{"formula": "tetragonal LaVO4", "sg": "I41/amd", "xc": "r²SCAN+rVV10", "theoretical smallest direct gap [eV]": 3.385}
{"formula": "TaAl", "sg": "#166", "xc": "LAK", "density of states within about 0.4 eV of the Fermi level [states/eV per atom]": 0.598}
{"formula": "HfZrSi2O8", "sg": "#119", "case": "Ga-for-Si substitution (site 2 of 2), 1/8 substitution", "xc": "LDA", "lattice constant a [Å]": 6.556, "lattice constant c [Å]": 5.988, "mean distance from the doped site to its 4 nearest neighbours [Å]": 1.789, "change in volume per atom [%]": 1.420}
{"formula": "HCdOCl", "sg": "#186", "case": "neutral native Cd interstitial, 32-atom supercell, referenced to the pure elements", "xc": "PBE", "remark": "doubtful: it includes the strain energy of another functional's geometry", "formation energy [eV]": 2.74}
{"formula": "elemental silicon (Si)", "case": "substitutional As dopant, 1/54 substitution", "xc": "PBEsol", "substitution energy [eV]": 0.35}
{"formula": "bcc elemental iron", "sg": "#229", "case": "(1 1 0)-oriented surface, 10.0 Å thin film", "xc": "MS2", "magnetic moment [μB per atom]": 2.44}
{"formula": "Ti2N2O", "sg": "#36", "case": "(0 1 0)-oriented surface, 12.0 Å thin film", "xc": "LDA", "electron affinity [eV]": 2.88}
{"formula": "Cu4Al3", "sg": "#12", "case": "(1 0 0)-oriented surface, 12.7 Å thin film", "xc": "PET-OMAD-S (machine-learned potential)", "surface energy [J/m²]": 1.61}
{"formula": "alpha-Na2MgPb", "xc": "TPSS", "remark": "doubtful: it includes the strain energy of another functional's geometry", "formation energy [eV per atom]": -0.11}
{"formula": "rubidium auride (RbAu)", "sg": "#221", "case": "(1 1 0)-oriented surface, 14.8 Å thin film", "xc": "vdW-DF-C09", "ionization energy [eV]": 2.91}
{"formula": "Bi2Sb2STe5", "sg": "#6", "case": "2D sheet, 1-layer slab", "xc": "PBE+D3(BJ)", "mean distance to the nearest neighbour [Å]": 2.930, "height between the outermost atoms [Å]": 7.570, "lattice constant a [Å]": 4.242, "lattice constant b [Å]": 7.338}
{"formula": "Bi2ScSbSe2Te4", "sg": "#6", "xc": "MS2", "theoretical band gap [eV]": 0.57}
{"formula": "B2NP", "sg": "#156", "xc": "PBE", "volume [Å³ per atom]": 8.9}
{"formula": "tantalum disilicide (TaSi2)", "sg": "#151", "case": "neutral interstitial C, 27-atom supercell", "xc": "PBEsol", "largest shift of a host atom [Å]": 0.337}
{"formula": "vanadium disilicide (VSi2)", "case": "(0001) surface slab, thickness ~11 Å, Ti replacing the outermost V atoms", "xc": "PBE", "remark": "doubtful", "density of states within about 0.2 eV of the Fermi level [states/eV per atom]": 0.744}
{"formula": "indium monophosphide (InP)", "sg": "#119", "case": "neutral interstitial Li, biaxially strained by +2% in the (001) plane, supercell of 32 atoms, indium-rich", "xc": "PBEsol", "remark": "doubtful", "formation energy [eV]": -0.34}
{"formula": "In2GaSeS3", "sg": "P3m1", "case": "sheet, 1 layer", "xc": "PBEsol+D3(BJ)", "density of states within about 0.2 eV of the Fermi level [states/eV per atom]": 0.413}
{"formula": "disodium molybdate (Na2MoO4)", "sg": "#141", "expt.": "Na2MoO4 (Fd-3m): optical gap = 4.57 eV (absorption edge from [F(R)hv]^2 plot, UV-Vis diffuse reflectance)", "xc": "HSE06@PBE", "theoretical widest gap near the Fermi level [eV]": 6.290, "theoretical gap between filled and empty levels [eV]": 6.290}
{"formula": "Sr4BiSb", "sg": "#107", "xc": "LDA", "formation energy [eV per atom]": -0.88}
{"formula": "titanium disulphide (TiS2)", "case": "2D sheet", "xc": "PBEsol", "lattice constant a [Å]": 3.352, "height between the outermost atoms [Å]": 2.845}
{"formula": "Hf5ZrN6", "sg": "#12", "xc": "PBEsol", "lattice constant a [Å]": 5.513, "lattice constant b [Å]": 9.554, "lattice constant c [Å]": 5.510, "β of the conventional cell [°]": 109.5}
{"formula": "caesium magnesium chloride (CsMgCl3)", "sg": "#166", "xc": "SevenNet-0 (machine-learned potential)", "volume [Å³ per atom]": 28.8}
{"formula": "potassium lutetium sulfide (KLuS2)", "sg": "#166", "case": "(11-20)-oriented surface, 6.0 Å thin film", "xc": "PBEsol", "ionization energy [eV]": 4.18}
{"formula": "GaAlAsSb", "sg": "Pmm2", "case": "Te substituting for Sb, under -3% of biaxial strain in the (001) plane ({001} on the underlying tetragonal axes), 1 in 8", "xc": "PBE", "lattice constant a [Å]": 4.103, "lattice constant b [Å]": 4.110, "lattice constant c [Å]": 6.194, "mean distance from the doped site to its 4 nearest neighbours [Å]": 2.726, "change in volume per atom [%]": 0.813}
{"formula": "Zn2Cd2Se2STe", "sg": "Pmm2", "xc": "WC", "electron effective mass [electron masses]": 0.08}
{"formula": "Ga2AsSb", "sg": "P3m1", "case": "neutral Ga interstitial, 36-atom cell", "xc": "AM05", "density of states within about 0.4 eV of the Fermi level [states/eV per atom]": 0.186}
{"formula": "TiWGe2Si2", "sg": "F222", "case": "(110) surface, 8.2 Å film", "xc": "PET-OMat-S (machine-learned potential)", "surface energy [J/m²]": 1.86}
{"formula": "niobium(IV) selenide (NbSe2)", "case": "neutral Nb vacancy defect in a sheet, Se-rich limit, 36-atom supercell", "xc": "LDA", "formation energy [eV]": 2.68}
{"formula": "In2GaAl2P5", "sg": "#160", "case": "(11-20)-oriented surface, 8.0 Å thin film", "xc": "PBE", "ionization energy [eV]": 5.48}
{"formula": "AlInSc3N5", "sg": "Imm2", "xc": "PBEsol", "mean distance from In to its 6 nearest neighbours [Å]": 2.260}
{"formula": "In3Se2S", "case": "2D sheet", "xc": "HSE06@PBE", "remark": "doubtful", "electron affinity [eV]": 4.31}
{"formula": "MgZn4SeTe4", "sg": "#44", "case": "(1 0 0)-oriented surface, 6.5 Å thin film", "xc": "PBE", "electron affinity [eV]": 3.86}